When 4-atom Mo cluster supported on α-cristobalite SiO$_{2}$(101) with a single-silanol density of 4.9 nm⁻² (minimum-energy configuration found, non-reacted with the surface) is calculated with HSE06+D3(BJ)//r2SCAN+rVV10 (remark: the same calculation in r2SCAN+rVV10 missed its lab check; may include a change of the surface itself; rests on an intact structure that is metastable against reacting with the surface; the flat form isn't level), the E$_{b}$/n relative to isolated gas-phase atoms (positive = bound) is 2.34 eV and the dissociation energy into adsorbed 2-atom and 2-atom clusters is 2.36 eV. We ran rev-vdW-DF2 on Pt5 cluster adsorbed on monolayer WS$_{2}$ (minimum-energy configuration found, non-reacted with the surface) (remark: the same calculation in r2SCAN+rVV10 missed its lab check; the program warned about an electronic state) and found that its E$_{b}$/n relative to isolated gas-phase atoms (positive = bound) is 3.92 eV. When a 2-atom In cluster on a free monolayer of MoS2, with one top S in 16 missing (lowest form found, unreacted with the surface) is calculated with rev-vdW-DF2 (remark: the same calculation in r2SCAN+rVV10 missed its lab check; the flat form isn't level), the E$_{b}$/n relative to isolated gas-phase atoms (positive = bound) is 2.25 eV. We ran rev-vdW-DF2 on cluster of 2 Bi atoms on Si(111) terminated by a single H on each top Si atom (minimum-energy configuration found, non-reacted with the surface) (remark: the same calculation in r2SCAN+rVV10 missed its lab check) and found that its E$_{b}$/n relative to isolated gas-phase atoms (positive = bound) is 1.61 eV. We ran rev-vdW-DF2 on Pt_5/h-BN monolayer (minimum-energy configuration found, non-reacted with the surface) (remark: the same calculation in r2SCAN+rVV10 missed its lab check; the program warned about an electronic state) and found that its E$_{b}$/n relative to isolated gas-phase atoms (positive = bound) is 3.55 eV. We ran DFT-PBEsol on a cluster of 2 Pt atoms on the bare TiN(100) surface (minimum-energy configuration found, non-reacted with the surface) (remark: the same calculation in r2SCAN+rVV10 missed its lab check; the program warned about an electronic state) and found that its E$_{b}$/n relative to isolated gas-phase atoms (positive = bound) is 4.71 eV. We ran DFT-PBEsol on the α-Al$_{2}$O$_{3}$(0001)-supported Pt_3 cluster (bare support) (minimum-energy configuration found, non-reacted with the surface) (remark: the same calculation in r2SCAN+rVV10 missed its lab check; the program warned about an electronic state; the flat form isn't level) and found that its E$_{b}$/n relative to isolated gas-phase atoms (positive = bound) is 4.07 eV. When a cluster of 4 Pt atoms on the bare AlN(10-10) surface (minimum-energy configuration found, non-reacted with the surface) is calculated with DFT-PBEsol (remark: the same calculation in r2SCAN+rVV10 missed its lab check; a larger cell may hold a lower, longer shape; the program warned about an electronic state), the E$_{b}$/n relative to isolated gas-phase atoms (positive = bound) is 5.25 eV. We ran DFT-PBEsol on a cluster of 5 Sn atoms on the clean β-Mo$_{2}$N(001) surface (minimum-energy configuration found, non-reacted with the surface) (remark: the same calculation in r2SCAN+rVV10 missed its lab check; the program warned about an electronic state) and found that its E$_{b}$/n relative to isolated gas-phase atoms (positive = bound) is 4.50 eV. When a cluster of 4 Pt atoms on the clean β-Si$_{3}$N$_{4}$(0001) surface (minimum-energy configuration found, non-reacted with the surface) is calculated with rev-vdW-DF2 (remark: the same calculation in r2SCAN+rVV10 missed its lab check; the program warned about an electronic state; the surface is metastable, as it has a lower form), the E$_{b}$/n relative to isolated gas-phase atoms (positive = bound) is 5.58 eV. When Ni_6 cluster on the clean m-HfO$_{2}$(-111) surface (minimum-energy configuration found, non-reacted with the surface) is calculated with rev-vdW-DF2 (remark: the same calculation in r2SCAN+rVV10 missed its lab check; the program warned about an electronic state), the E$_{b}$/n relative to isolated gas-phase atoms (positive = bound) is 3.46 eV. We ran HSE06+D3(BJ)//r2SCAN+rVV10 on 4-atom Cu cluster on H-covered Ge(100)-(2×1), each dimer atom bearing one H (minimum-energy configuration found, non-reacted with the surface) (remark: the same calculation in r2SCAN+rVV10 missed its lab check; may include a change of the surface itself; rests on an intact structure that is metastable against reacting with the surface; the flat form isn't level) and found that its E$_{b}$/n relative to isolated gas-phase atoms (positive = bound) is 2.21 eV and its dissociation energy into adsorbed 2-atom and 2-atom clusters is 0.82 eV.